Task: estimate the DFT-r2SCAN result for an In atom (neighbours O at 2.04, 2.08, 2.09, 2.31, 2.41 and 2.44 Å; nearest metal Zn at 2.83 Å) in amorphous InGaZnO4 of low density (5.24 g/cm³) (defect-free, quenched sample 4) (remark: not checked against measurements; a learned potential made the glass).
Answer: In 1s binding energy shift in the initial-state approximation, relative to the In mean in the pristine film -0.25 eV

Q: What does DFT-r2SCAN give for an In atom (bonded to 5 O; 3.76 Å from the defect) at an O vacancy holding two H (charge +2; as one H on metal and a hydroxyl; the missing O was bonded to 4 In; nearest metals In at 2.1 Å, In at 2.3 Å, In at 2.6 Å, In at 2.6 Å and In at 3.3 Å) in amorphous multicomponent oxide with In, Ga and Zn cations in a mole ratio of 4:2:3 (remark: not checked against measurements; a learned potential made the glass; without the cell's charged background, about 0.2 eV higher per unit of positive charge; with the core hole its sign may differ)?
A: The In 1s binding energy shift in the initial-state approximation, relative to the In mean in the pristine film is -0.10 eV and the In 1s binding energy shift in the initial-state approximation, relative to the same atom without the defect is -0.05 eV.

Task: estimate the DFT-r2SCAN result for an In atom (bonded to 5 O; to 6 O without the defect; 2.29 Å from the defect) at an O vacancy (charge 0; the missing O was bonded to 3 In; nearest metals In at 1.8 Å, In at 2.3 Å, In at 2.3 Å, In at 3.1 Å and In at 3.6 Å) in amorphous multicomponent oxide with In, Ga and Zn cations in a mole ratio of 10:1:1 (remark: not checked against measurements; a learned potential made the glass; it may ionize in a larger cell; with the core hole its sign may differ).
Answer: In 1s binding energy shift in the initial-state approximation, relative to the In mean in the pristine film 0.58 eV and In 1s binding energy shift in the initial-state approximation, relative to the same atom without the defect 0.30 eV